Computed values

formula & space group & system & theory & remark & result \\
\hline
Ge₃Si₃N₈ & R-3m & neutral Si vacancy (6-fold site), 28-atom cell & GGA-PBE & - & net μ_spin per cell 3.947 μ_B; largest on-site spin moment 0.366 μ_B \\
titanium dioxide-II & - & N atom occupying an O lattice site, 1 in 16 & WC & - & net μ_spin per cell 1 μ_B; largest on-site spin moment 0.264 μ_B \\
Al₂Ga₃As₄Sb & Cm & neutral Al vacancy (next to 4 As), 30-atom cell & GGA-PBE & doubtful: the moment doesn't fit the electron count, so bands are partly filled on this k-mesh & net μ_spin per cell 0.555 μ_B; largest on-site spin moment 0.093 μ_B \\
AlGa₂In₂P₅ & Cm & neutral P vacancy (next to 2 Ga and 2 In), 30-atom cell & LDA & doubtful & net μ_spin per cell 0.000 μ_B; largest on-site spin moment 0.000 μ_B \\
Ni₃Pd₃Rb₄S₈ & C2 & Ga atom occupying a Ni lattice site (site 3 of 3), 1 in 6 & r²SCAN & - & net μ_spin per cell 1 μ_B; largest on-site spin moment 0.782 μ_B \\
Sn₂GeSiO₈ & Cmmm & Bi atom occupying a Sn lattice site, 1 in 4 & PBE0 & doubtful & net μ_spin per cell 0.000 μ_B; largest on-site spin moment 0.000 μ_B \\
Co3O4 & Fd-3m & neutral N interstitial, 28-atom cell & GGA-PBEsol & doubtful: the moment doesn't fit the electron count, so bands are partly filled on this k-mesh & net μ_spin per cell 0.785 μ_B; largest on-site spin moment 2.169 μ_B \\
K3Au3Sb2 & R-3m & neutral Sb vacancy, 32-atom cell & GGA-PBEsol & doubtful & net μ_spin per cell 0.249 μ_B; largest on-site spin moment 0.009 μ_B \\
MnLiF₃ & P6₃22 & neutral native F interstitial, 30-atom cell & SCAN & not the ground state & net μ_spin per cell 29 μ_B; largest on-site spin moment 4.631 μ_B \\
ZnCdSeTe & P3m1 & Ag atom occupying a Cd lattice site (next to 4 Te), 1 in 8 & GGA-PBEsol & doubtful: the moment doesn't fit the electron count, so bands are partly filled on this k-mesh & net μ_spin per cell 0.555 μ_B; largest on-site spin moment 0.063 μ_B \\
In₃P₂As & P3m1 & Cd atom occupying an In lattice site (next to 3 As and 1 P), 1 in 12 & SCAN & doubtful & net μ_spin per cell 0.467 μ_B; largest on-site spin moment 0.067 μ_B \\
AlY₃N₄ & P-43m & neutral N vacancy, 32-atom cell & GGA-PBEsol & doubtful & net μ_spin per cell 0.333 μ_B; largest on-site spin moment 0.007 μ_B \\
MnMgO₃ & R-3 & neutral Mg-on-Mn antisite defect, 40-atom cell & revTPSS & - & net μ_spin per cell 1.026 μ_B; largest on-site spin moment 2.711 μ_B \\
GeSi₂N₄ & Cc & neutral N vacancy (site 1 of 4), 28-atom cell & GGA-PBE & - & net μ_spin per cell 1 μ_B; largest on-site spin moment 0.207 μ_B \\
Ge₅SiN₈ & Pm & Ga atom occupying a Ge lattice site (site 1 of 5), 1 in 10 & GGA-PBE & doubtful: the moment doesn't fit the electron count, so bands are partly filled on this k-mesh & net μ_spin per cell 0.702 μ_B; largest on-site spin moment 0.174 μ_B \\
Ti₂ZrHfS₈ & P3m1 & neutral H interstitial, 36-atom cell & LDA & doubtful: the moment doesn't fit the electron count, so bands are partly filled on this k-mesh & net μ_spin per cell 0.518 μ_B; largest on-site spin moment 0.117 μ_B \\
BiSeI & Pnma & neutral Bi vacancy, 24-atom cell & LDA & doubtful: the moment doesn't fit the electron count, so bands are partly filled on this k-mesh & net μ_spin per cell 0.564 μ_B; largest on-site spin moment 0.193 μ_B \\
zinc-blende aluminum antimonide & - & neutral Sb vacancy, 32-atom cell & LDA & doubtful & net μ_spin per cell 0.315 μ_B; largest on-site spin moment 0.052 μ_B \\
CdZn2O3 & Cm & Mn substituting for Zn (site 4 of 4), 8.33% Mn & GGA-PBEsol & doubtful: the moment doesn't fit the electron count, so bands are partly filled on this k-mesh & net μ_spin per cell 4.481 μ_B; largest on-site spin moment 3.433 μ_B \\
PdCo₂ & P-3m1 & Ga atom occupying a Co lattice site, under -1% of biaxial strain in the (0001) plane ({111} on the underlying cubic axes), 5.56% Ga & GGA-PBEsol & - & net μ_spin per cell 30.28 μ_B; largest on-site spin moment 1.722 μ_B \\
Li4AgF5 & C2/m & neutral Li vacancy (6-fold site), 30-atom cell & GGA-PBEsol & - & net μ_spin per cell 1 μ_B; largest on-site spin moment 0.193 μ_B \\
W₄Se₅S₃ & Cm & Bi atom occupying a Se lattice site (site 3 of 5), 1 in 10 & LDA & doubtful: the moment doesn't fit the electron count, so bands are partly filled on this k-mesh & net μ_spin per cell 0.710 μ_B; largest on-site spin moment 0.096 μ_B \\
GeSi₃O₈ & P-4 & Ga atom occupying a Si lattice site (site 1 of 2), 1 in 6 & PBE+D3 & - & net μ_spin per cell 1 μ_B; largest on-site spin moment 0.267 μ_B \\
VInB2O6 & R-3 & Pb substituting for V, 1 in 4 & GGA-PBE & - & net μ_spin per cell 4.999 μ_B; largest on-site spin moment 1.591 μ_B \\
zinc-blende cadmium telluride & - & vanadium atom occupying a Cd lattice site, 1 in 16 & HSE & doubtful & net μ_spin per cell 3 μ_B \\
BSb (boron antimonide) & - & neutral B vacancy in a sheet, 32-atom cell & HSEsol & doubtful: the k-mesh, or the interpolation on it, may be too coarse & net μ_spin per cell 3 μ_B; largest on-site spin moment 0.337 μ_B \\
NbTaLi₂O₆ & R3 & Ti atom occupying a Ta lattice site, 1 in 4 & LDA+U & - & net μ_spin per cell 0.998 μ_B; largest on-site spin moment 0.165 μ_B \\
FeBiO₂S & P4mm & neutral Fe-on-Bi antisite defect, 30-atom cell & r²SCAN & - & net μ_spin per cell 5 μ_B; largest on-site spin moment 3.771 μ_B \\
ZnGeN₂ (zinc germanium nitride) & R-3m & neutral Ge vacancy, 28-atom cell & r2SCAN+rVV10 & - & net μ_spin per cell 3.981 μ_B; largest on-site spin moment 0.296 μ_B \\
PbSi₄C₅ & R3m & neutral Si vacancy (site 2 of 4), 30-atom cell & GGA-PBE & doubtful: the moment doesn't fit the electron count, so bands are partly filled on this k-mesh & net μ_spin per cell 1.125 μ_B; largest on-site spin moment 0.275 μ_B \\
Zn₃Cd₂S₄Se & R3m & As atom occupying a S lattice site (site 1 of 4), 25% As & r²SCAN & doubtful & net μ_spin per cell 0.306 μ_B; largest on-site spin moment 0.134 μ_B \\
HfZrO₄ (HZO) & P-4m2 & neutral Zr vacancy, 48-atom cell & mBJ & - & net μ_spin per cell 4 μ_B; largest on-site spin moment 0.771 μ_B \\